Cs₆K₃AlSb₄ in P6₃/mmc, hexagonal by r2SCAN+rVV10 (remark: without LO-TO splitting) → highest optical phonon frequency at Γ 302 cm⁻¹
LaTaN₃ in Cm, monoclinic by r²SCAN (remark: without LO-TO splitting) → highest optical phonon frequency at Γ 858 cm⁻¹
SmZrF7 in P21/c by r²SCAN (remark: without LO-TO splitting) → highest optical phonon frequency at Γ 633 cm⁻¹
ScMoO₄ in Pbcn, orthorhombic by r2SCAN+U (remark: without LO-TO splitting) → highest optical phonon frequency at Γ 770 cm⁻¹
Zn₄InGaO₇ in P6₃/mmc, hexagonal by r²SCAN (remark: without LO-TO splitting) → highest optical phonon frequency at Γ 638 cm⁻¹
BaAg₂SeS in I4cm, tetragonal by r2SCAN+rVV10 (remark: has imaginary modes; without LO-TO splitting) → highest optical phonon frequency at Γ 261 cm⁻¹
Ag₂CdSiTe₂Se₂ in Fmm2, orthorhombic by r2SCAN+rVV10 (remark: without LO-TO splitting) → highest optical phonon frequency at Γ 380 cm⁻¹
La2HfO5 in C2/c by r²SCAN (remark: without LO-TO splitting) → highest optical phonon frequency at Γ 728 cm⁻¹
BaRhAsO6 in P312 by r²SCAN (remark: without LO-TO splitting) → highest optical phonon frequency at Γ 699 cm⁻¹
Ba₇Sc(BO₃)₆ in R3̄, rhombohedral by r²SCAN (remark: without LO-TO splitting) → highest optical phonon frequency at Γ 1242 cm⁻¹
Zr₂Pt₂GaSb in I4̄2d, tetragonal by r²SCAN (remark: without LO-TO splitting) → highest optical phonon frequency at Γ 236 cm⁻¹
Mn₂CoGa in Imm2, orthorhombic by r²SCAN (remark: without LO-TO splitting) → highest optical phonon frequency at Γ 277 cm⁻¹
Ba4YIr3O12 in C2/m by r²SCAN (remark: has imaginary modes; without LO-TO splitting) → highest optical phonon frequency at Γ 798 cm⁻¹
Al2Se2S in I41md by r2SCAN+rVV10 (remark: without LO-TO splitting) → highest optical phonon frequency at Γ 506 cm⁻¹
HgCd3Te4 in P-43m by r2SCAN+rVV10 (remark: without LO-TO splitting) → highest optical phonon frequency at Γ 149 cm⁻¹
Al₂SiO in I4̄2d, tetragonal by r²SCAN (remark: without LO-TO splitting) → highest optical phonon frequency at Γ 465 cm⁻¹
GdMnGe₂O₇ in Cmme, orthorhombic by r2SCAN+U (remark: without LO-TO splitting) → highest optical phonon frequency at Γ 814 cm⁻¹
Cu₂ZnO₃ in Pmmn, orthorhombic by r²SCAN (remark: without LO-TO splitting) → highest optical phonon frequency at Γ 570 cm⁻¹
K₄PtAs₂ in R3̄m, rhombohedral by r2SCAN+rVV10 (remark: without LO-TO splitting) → highest optical phonon frequency at Γ 268 cm⁻¹
SrSiO₃ in Pm3̄m, cubic by r²SCAN (remark: without LO-TO splitting) → highest optical phonon frequency at Γ 634 cm⁻¹
Al5As3S3 in Pmm2 by r²SCAN (remark: without LO-TO splitting) → highest optical phonon frequency at Γ 519 cm⁻¹
ZnCoF5 in C2/c by r2SCAN+U (remark: without LO-TO splitting) → highest optical phonon frequency at Γ 608 cm⁻¹
titanite-type CaAlTaO₅ by r²SCAN (remark: without LO-TO splitting) → highest optical phonon frequency at Γ 945 cm⁻¹
Ba2BiVO6 in Cmc21 by r²SCAN (remark: without LO-TO splitting) → highest optical phonon frequency at Γ 842 cm⁻¹